## 6H-BaFeO3 (space group P63/mmc), Ag substituting for Fe (site 1 of 2), 1 in 6
r²SCAN results
lattice constant a: 5.692 Å
lattice constant c: 14.01 Å
mean distance from the doped site to its 6 nearest neighbours: 2.247 Å
change in volume per atom: 4.954 %

## BeZnMg6S8 (space group Amm2, orthorhombic)
GGA-PBEsol results
volume: 20.9 Å³ per atom

## In5SbP2S3 (space group Pmm2, orthorhombic)
PET-OMat-S (machine-learned potential) results
transverse speed of sound in a polycrystal: 1.840 km/s
elastic Debye temperature: 197.9 K

## Ge11Si5 (space group Cm), Sb substituting for Ge (site 8 of 11), 1 in 33
HSE06 results
remark: doubtful: it includes the strain energy of another functional's geometry
substitution energy: 1.26 eV

## Mo5Ge3C (space group P63/mcm, hexagonal), nitrogen-on-carbon substitution (N_C), 1 in every 4 substituted
r²SCAN results
density of states within about 0.4 eV of the Fermi level: 0.686 states/eV per atom

## Zr2MoAu (space group P4/mmm)
PET-OMAD-S (machine-learned potential) results
bulk modulus: 140 GPa

## HfZrCN (space group P3m1), S substituting for N (site 1 of 3), 1 in 9
GGA-PBEsol results
substitution energy: 1.89 eV

## YNiGa (space group Pnma, orthorhombic)
r²SCAN results
density of states within about 0.4 eV of the Fermi level: 0.646 states/eV per atom

## Ba2Cu6P3(10-10) surface (space group P-62m, hexagonal), 6.7 Å slab
GGA-PBEsol results
surface energy: 0.63 J/m²

## La2Mn3RhP4 (space group P-4m2, tetragonal), copper-on-manganese substitution (Cu_Mn) (site 3 of 3), 1 in every 9 substituted
optB88-vdW results
remark: doubtful: the cells may be in different spin or electronic states, so their differences needn't come from the stated change
density of states within about 0.4 eV of the Fermi level: 0.817 states/eV per atom
net spin moment of the cell: 14.99 μB

## Zr2Te3Se (space group Cm)
vdW-DF3-opt2 results
energy of formation: -0.98 eV per atom

## wurtzite InAs (space group P63mc), Hg substituting for In, 1 in 18
r²SCAN+SOC results
remark: doubtful: it includes the strain energy of another functional's geometry
substitution energy: 1.41 eV